HfCoSi in Pnma was studied in TASK, where its electronic DOS in a window of about ±0.4 eV centered on the Fermi energy equals 0.614 states/eV per atom.
Within PBEsol, Au replacing Ag in Mo₇Ag in C2/m (1 out of 4) is found to have an electronic DOS in a window of about ±0.4 eV centered on the Fermi energy of 0.731 states/eV per atom.
Within BLYP, I replacing Te (next to 4 Ge and 2 Sn) in Sn₃Ge₃Se₄Te₂ in Cm (1 out of 6) (remark: doubtful: it includes the strain energy of another functional's geometry) is found to have a substitution energy of 0.57 eV.
SrBa₂PbTe₄ in P2/m was studied in r2SCAN, where its orientationally averaged effective hole mass (harmonic average) equals 0.637 m_e.
Ga₅AlP₄Sb₂ in Cm was studied in HSE06, where its theoretical band gap Eg equals 0.63 eV.
Neutral interstitial He in Cs₂LiMnH₆ in P-3 (periodic cell with 30 atoms) was studied in r2SCAN, where its maximum host-atom displacement Δr_max equals 0.311 angstrom.
A neutral In vacancy (4-fold site) in Co₃In₇ in Im-3m (periodic cell with 40 atoms) was studied in PBEsol, where its electronic DOS in a window of about ±0.4 eV centered on the Fermi energy equals 0.937 states/eV per atom, its spin polarization near the Fermi level equals -35.27 %, its total magnetization of the cell equals 6.923 μB and its maximum atom-resolved spin moment equals 0.920 μB.
ordered Ba₀.₅Ca₀.₅As in P-62m was studied in PET-OMat-S (machine-learned potential), where its mean atomic volume equals 32.0 Å³ per atom.